DFT results

Crystal & Space group & Case & Method & Remark & Result \\
\hline
Re & P63/mmc & free-standing 0.45 nm thick (0001) film, 2 atomic layers, 300 K, current along [1-100] & PBEsol on rescaled r2SCAN geometries & not checked against measurements & ballistic electrical conductance per unit transverse length 9.53 G₀/nm; Sharvin conductance per unit area 1.66 ×10¹⁵ S/m²; ballistic G/A as a fraction of the bulk value 1.43; ratio of electrical conductivity to that of the bulk for a common constant relaxation time 1.32 \\
Zn solute at the Σ7(321)[$\bar{1}$11] STGB of fcc Ir & - & solute coverage of one atom per 0.83 nm² & r2SCAN meta-GGA & only its sign was checked against measurements & Rice-Wang ΔW$_{sep}$ per solute, no solute migration to a better surface site after cleavage (< 0 embrittling) -0.65 eV; solute-induced change in work of separation, without solute migration to a more stable surface site -0.13 J/m^2 \\
H_i near the interface between amorphous Al$_2$O$_3$ and β-Ga$_2$O$_3$($\bar{2}$01) & - & 4.2 Å into the amorphous Al2O3 from interface 2, bonded to 1 O at charge +1, bonded to 2 Al at charge -1, Fermi level at the VBM of β-Ga2O3, against H2 molecules & HSE06 hybrid DFT & one site in one model; its depth differs with its charge; not checked against measurements & formation energy, charge state -1 5.85 eV \\
α-alumina & - & Hf–Si defect pair (HfAl–SiAl), charge -2, atom: Si with 3 O at 1.94 Å and 1 Al at 2.37 Å, part of the defect & r2SCAN ΔSCF & such values missed their lab check; the frozen core may make Si's shifts 10 to 20% too large & ΔE$_B$(Si 2p) relative to Si_Al (q = +1) -5.94 eV; initial-state Si 2p binding-energy shift with respect to the Si_Al defect with charge +1 -5.35 eV; core-hole screening contribution to the Si 2p binding-energy shift with respect to substitutional Si_Al with charge +1 -0.59 eV \\